amorphous oxide with a metal composition of In:Ga:Zn = 4:1:1, Ga atom (bonded to 4 O; 2.94 Å from the defect) at an O vacancy holding one H (charge -1; as H on metal; the missing O was bonded to 2 In, 1 Ga and 1 Zn; nearest metals Zn at 2.0 Å, In at 2.2 Å, In at 2.3 Å, Ga at 2.5 Å and Ga at 3.3 Å) by r²SCAN (remark: such values missed their lab check; a learned potential made the glass; it may ionize in a larger cell; metals trap two of the electrons, and in HSE06 such forms are almost never as stable as charge +1) => gallium-71 quadrupolar coupling C_Q 14.5 MHz, η (EFG) 0.49
amorphous Ga-Zn-O with Ga:Zn = 1:1, Ga atom (bonded to 5 O; 3.64 Å from the defect) at interstitial H (charge -1; as H on metal; nearest metals Zn at 1.6 Å, Zn at 1.8 Å, Ga at 2.8 Å, Zn at 2.9 Å and Zn at 2.9 Å) by LAK on r²SCAN geometries (remark: such values missed their lab check; a learned potential made the glass; usually not the lowest form at this charge) => gallium-71 quadrupolar coupling C_Q 15.5 MHz
amorphous oxide with a metal composition of In:Ga:Zn = 1:4:1, Ga atom (bonded to 5 O; 3.92 Å from the defect) at an O vacancy holding one H (charge +1; as H on metal; the missing O was bonded to 2 Ga; nearest metals Ga at 1.8 Å, Ga at 2.4 Å, Zn at 2.7 Å, Ga at 2.9 Å and Zn at 3.0 Å) by r²SCAN (remark: such values missed their lab check; a learned potential made the glass; the sign means little, as η is near 1) => gallium-71 quadrupolar coupling C_Q 20.2 MHz, η (EFG) 0.93
amorphous oxide with a metal composition of In:Ga:Zn = 2:3:1, Ga atom (bonded to 5 O at 1.86 to 2.33 Å), defect-free quenched configuration #4 by r²SCAN (remark: such values missed their lab check; a learned potential made the glass) => gallium-71 quadrupolar coupling C_Q -9.4 MHz, η (EFG) 0.82
amorphous Ga-Zn-O with Ga:Zn = 5:1, Ga atom (bonded to 5 O at 1.90 to 1.96 Å), defect-free quenched configuration #8 by HSE06 on r²SCAN geometries (remark: such values missed their lab check; a learned potential made the glass) => gallium-71 quadrupolar coupling C_Q 21.1 MHz
amorphous oxide with a metal composition of In:Ga:Zn = 5:1:6, Ga atom (bonded to 5 O; 3.66 Å from the defect) at an O vacancy with one H 2.7 Å away (charge -1; as H on metal; the missing O was bonded to 1 In and 3 Zn; the metals nearest to the vacant site are Zn at 1.6 Å, Zn at 1.8 Å, In at 2.0 Å, Zn at 2.2 Å and Zn at 3.1 Å) by HSE06 on r²SCAN geometries (remark: such values missed their lab check; a learned potential made the glass; it may ionize in a larger cell; metals trap two of the electrons, and in HSE06 such forms are almost never as stable as charge +1) => gallium-71 quadrupolar coupling C_Q -22.9 MHz
amorphous Ga2O3, Ga atom (bonded to 5 O; 3.98 Å from the defect) at an O vacancy holding one H (charge +1; as H on metal; the missing O was bonded to 3 Ga; nearest metals Ga at 1.8 Å, Ga at 2.2 Å, Ga at 2.3 Å, Ga at 3.1 Å and Ga at 3.6 Å) by HSE06 on r²SCAN geometries (remark: such values missed their lab check; a learned potential made the glass; the sign means little, as η is near 1) => gallium-71 quadrupolar coupling C_Q 12.8 MHz
amorphous In-Ga-Zn oxide (In:Ga:Zn = 1:2:1), Ga atom (bonded to 4 O; 2.98 Å from the defect) at interstitial H (charge -1; as H on metal; nearest metals Zn at 1.6 Å, Ga at 1.9 Å, Ga at 3.0 Å, Ga at 3.1 Å and Ga at 3.2 Å) by HSE06 on r²SCAN geometries (remark: such values missed their lab check; a learned potential made the glass; usually not the lowest form at this charge) => gallium-71 quadrupolar coupling C_Q 18.6 MHz
low-density amorphous structure of InGaZnO4 at 5.24 grams per cubic centimetre, Ga atom (neighbours O at 1.82, 1.83 and 1.85 Å; H at 1.59 Å; nearest metal Zn at 2.86 Å; 1.59 Å from the defect) at an O vacancy with one H 2.5 Å away (charge -1; as H on metal; the missing O was bonded to 1 In and 2 Zn; the metals nearest to the vacant site are Zn at 1.2 Å, In at 1.9 Å, Zn at 2.8 Å, Ga at 3.1 Å and Ga at 3.4 Å) by r²SCAN (remark: such values missed their lab check; a learned potential made the glass; metals trap two of the electrons, and in HSE06 such forms are almost never as stable as charge +1) => gallium-71 quadrupolar coupling C_Q 5.0 MHz, η (EFG) 0.16
amorphous oxide with a metal composition of In:Ga:Zn = 10:1:1, Ga atom (bonded to 4 O; 3.36 Å from the defect) at interstitial H (charge +1; as a hydroxyl; nearest metals In at 2.8 Å, Zn at 2.8 Å, In at 2.9 Å, Ga at 3.4 Å and In at 3.7 Å) by r²SCAN (remark: such values missed their lab check; a learned potential made the glass; includes a lasting rearrangement of the glass) => gallium-71 quadrupolar coupling C_Q 26.0 MHz, η (EFG) 0.37
amorphous In-Ga-O with In:Ga = 1:5, Ga atom (bonded to 4 O; 3.49 Å from the defect) at interstitial H (charge -1; as a hydroxyl; nearest metals Ga at 2.4 Å, In at 2.6 Å, Ga at 2.6 Å, Ga at 2.9 Å and In at 3.2 Å) by r²SCAN (remark: such values missed their lab check; a learned potential made the glass; metals trap two of the electrons, and in HSE06 such forms are almost never as stable as charge +1; includes a lasting rearrangement of the glass; the sign means little, as η is near 1) => gallium-71 quadrupolar coupling C_Q 11.9 MHz, η (EFG) 0.95
amorphous In-Ga-O with In:Ga = 3:1, Ga atom (bonded to 4 O at 1.85 to 1.89 Å), defect-free quenched configuration #7 by r²SCAN (remark: such values missed their lab check; a learned potential made the glass) => gallium-71 quadrupolar coupling C_Q -9.5 MHz, η (EFG) 0.63